Calculated properties

| Crystal | Symmetry | Case | Theory | Remark | Result |
|---|---|---|---|---|---|
| amorphous InZnO_x (In/Zn = 1/3) | - | Zn atom (bonded to 4 O; 3.64 Å from the defect) at an O vacancy (charge +2; the missing O was bonded to 2 In and 2 Zn; nearest metals Zn at 2.3 Å, Zn at 2.4 Å, In at 2.5 Å, In at 2.6 Å and Zn at 2.9 Å) | LAK on r²SCAN geometries | such values missed their lab check; a learned potential made the glass | QCC C_Q for Zn-67 11.9 MHz |
| gaseous SiF3(NEt2) | - | name: (diethylamino)trifluorosilane | CCSD(T)//ωB97X-D3(BJ) | not checked against measurements | vertical ionization potential 9.34 eV; adiabatic ionization potential 8.76 eV |
| AlH(CH3)2* → Al(CH3)2* + H* on Al-precovered Al/Co-terminated CoAl(110) (14.3 Al/nm²) | - | 0.91 nm² surface supercell | rev-vdW-DF2 | this method puts whole depositions too far uphill; it may split as it lands; an adsorbed state may be short-lived | reaction energy at infinite separation of the adsorbed species 0.13 eV |
| gaseous CrO2(NEtMe)2 | - | name: bis(ethylmethylamido)dioxochromium | binary-encounter-Bethe (BEB) theory on G0W0 levels//ωB97X-D3(BJ) | not checked against measurements | total electron ionization (EI) cross-section maximum 29.2 Å²; peak position of the electron-impact ionization cross section 80 eV |
| monoclinic ZrO2 | P21/c | La on Zr's site next to Si on Zr's site, charge -1 | r²SCAN | such values missed their lab check | initial-state O 1s core-level binding energy shift relative to the pristine crystal for an atom 4.1 Å from the defect center -0.63 eV |
| the transition state of the gas-phase abstraction Pt(MeCp)(CH3)3 + Br → Pt(cyclo[C(CH2)CHCHCHCH])(CH3)3 + HBr | - | doublet path | ωB97X-D3(BJ) | - | modulus of the imaginary frequency ω‡ 201 cm⁻¹; net Hirshfeld charge on the first reactant moiety 0.24 e; integrated spin density on the atoms of reactant 1 0.79 |
| H2O adsorbed on the (10-15) surface of ruthenium precovered with 1.2 dmbd per nm² | - | 1.69 nm² cell, dmbd: 2,3-dimethylbutadiene | r²SCAN+rVV10//rev-vdW-DF2 | the same calculation in rev-vdW-DF2 missed its lab check on clean surfaces; the clean surface's cell may differ in width | change in adsorption energy relative to the clean surface (positive = weaker binding) 0.04 eV |
| 2H-aluminum nitride | - | N vacancy complexed with Al-site Hf (V_N–Hf_Al), spin magnetic moments of 2 and 1 μB in charge states 0 and -1, respectively | HSE | such energies were too low in their lab check | vertical emission energy for radiative capture of an electron by the defect in charge state 0 0.64 eV; vertical photoionisation energy for electron release from charge state -1 2.01 eV; vertical luminescence energy for valence-band hole capture, initial defect charge -1 3.58 eV; optical ionization energy (vertical) for hole detrapping from charge 0 4.95 eV |